DFT results

Formula & Space group & System & Functional & Result \\
\hline
sodium gold chloride (NaAuCl4) & No. 14 & - & PET-OMAD-S+D3(BJ) (machine-learned potential) & shear modulus (Hill average) 4.36 GPa; Young's modulus (Hill average) 12.10 GPa; Poisson's ratio (Hill average) 0.388; longitudinal speed of sound in a polycrystal 2.340 km/s; transverse speed of sound in a polycrystal 1.000 km/s; elastic Debye temperature 118.4 K \\
BaRu2AsP & No. 107 & - & PET-OMAD-S (machine-learned potential) & shear modulus (Hill average) 46.38 GPa; Young's modulus (Hill average) 117.5 GPa; elastic constant C11 182.8 GPa; elastic constant C12 69.07 GPa; elastic constant C13 55.60 GPa; elastic constant C33 87.69 GPa \\
potassium sodium yttrium chloride (KNa2YCl6) & No. 146 & - & MACE-MPA-0 (machine-learned potential) & shear modulus (Hill average) 6.98 GPa; Young's modulus (Hill average) 18.36 GPa; elastic constant C11 26.60 GPa; elastic constant C12 13.00 GPa; elastic constant C13 11.39 GPa; elastic constant C33 24.16 GPa \\
TiAgCuAl intermetallic & No. 216 & lattice parameters set to ScAgCuAl values & PET-OMat-S (machine-learned potential) & shear modulus (Hill average) 26.49 GPa; Young's modulus (Hill average) 72.22 GPa; elastic constant C11 99.42 GPa; elastic constant C12 82.31 GPa; elastic constant C44 53.80 GPa; Poisson's ratio (Hill average) 0.363 \\